Simulation summary

When α-CdSO4 (Pmn21) (at 4 GPa) is calculated with HSE06+BSE, the n at 589 nm including e–h interaction is 1.818.
We ran HSE06+BSE on tetragonal francium gallium oxide FrGaO₂ (I4̄2d) and found that its n at 589 nm including e–h interaction is 2.009.
When Al4GeHfO10 (Amm2) is calculated with HSE06+BSE, the n at 589 nm including e–h interaction is 1.882.
When AlBN2 (P3m1) (+0.5% biaxial strain in the (0001) plane) is calculated with HSE06+BSE, the n at 589 nm including e–h interaction is 2.272.
When Cs2CaCl2I2 (I4/mmm) (-1.5% uniaxial strain along [100]) is calculated with HSE06+BSE, the n at 589 nm including e–h interaction is 1.929.
When monoclinic calcium tin oxide Ca₂Sn₃O₈ (C2/m) (-2% axial strain in the [010] direction) is calculated with HSE06+BSE, the n at 589 nm including e–h interaction is 1.939.
We ran HSE06+BSE on monoclinic BiK₂YSeS₃ (Pm) (in the YTl₂BiSeS₃ lattice) and found that its n at 589 nm including e–h interaction is 2.921.
We ran G0W0+BSE on monoclinic AlGaB₂N₄ (Pm) and found that its n at 589 nm including e–h interaction is 2.204.
We ran HSE06+BSE on SiGeN2O (P1) and found that its n at 589 nm including e–h interaction is 2.014.
We ran HSE06+BSE on GaAlO3 (R-3) and found that its n at 589 nm including e–h interaction is 1.950.
In experiments on Mg2GeO4 (Fd-3m), the refractive index is 1.768 (spinel, at 589 nm). We ran HSE06+BSE on gamma-Mg₂GeO₄ and found that its n at 589 nm including e–h interaction is 1.841.
When unstrained Y2Ge2O7 (P41212) is measured, the refractive index is 1.84. When monoclinic Y₂Ge₂O₇ (C2/m) ((001) biaxial strain, ε = +1%) is calculated with G0W0+BSE, the n at 589 nm including e–h interaction is 1.873.
When LiNbO3-type SnZnO₃ (R3c) is calculated with HSE06+BSE, the n at 589 nm including e–h interaction is 2.099.
When rhombohedral sodium bismuth hafnium oxide NaBiHf₂O₆ (R3) (+1% axial strain in the [112̄0] direction) is calculated with HSE06+BSE, the n at 589 nm including e–h interaction is 2.334.
As measured, unstrained AlN (wurtzite, P63mc) has a refractive index of 2.1 (at 555 nm, 300 K). We ran G0W0+BSE on cubic AlN (F4̄3m) (+3% axial strain in the [001] direction) and found that its n at 589 nm including e–h interaction is 2.187.
As measured, SiC (4H, P63mc) at ambient pressure has a refractive index of 2.6 (300 K, approximate, below the gap and above infrared absorption bands). When 4H-SiC (at 10 GPa) is calculated with G0W0+BSE, the n at 589 nm including e–h interaction is 2.579.
Experimentally, TaKO3 (Pm-3m) has a refractive index of 2.24 (cubic perovskite, at 633 nm, 298 K). We ran HSE06+BSE on cubic TaKO₃ and found that its n at 589 nm including e–h interaction is 2.348.
When hexagonal LaSH (P6̄m2) is calculated with HSE06+BSE, the n at 589 nm including e–h interaction is 2.822.
Measurements on unstrained GaN (P63mc) find a refractive index of 2.33. We ran HSE06+BSE on wurtzite GaN (P63mc) (+4.5% shear strain between [11-20] and [1-100]) and found that its n at 589 nm including e–h interaction is 2.464.
Experimentally, SrCl2 (Fm-3m) has a refractive index of 1.65 (at 589 nm). When fluorite-type SrCl2 (Fm-3m) is calculated with HSE06+BSE, the n at 589 nm including e–h interaction is 1.858.
When monoclinic strontium magnesium sulfide Sr₅MgS₆ (C2/m) (-1.2% axial strain in the [010] direction) is calculated with HSE06+BSE, the n at 589 nm including e–h interaction is 2.376.
When orthorhombic cadmium hafnium oxide CdHfO₃ (Cmcm) is calculated with HSE06+BSE, the n at 589 nm including e–h interaction is 2.207.
We ran HSE06+BSE on CaHfO3 (C2/m) and found that its n at 589 nm including e–h interaction is 2.027.
We ran HSE06+BSE on tetragonal sodium aluminum sulfide NaAlS₂ (P4̄m2) and found that its n at 589 nm including e–h interaction is 2.206.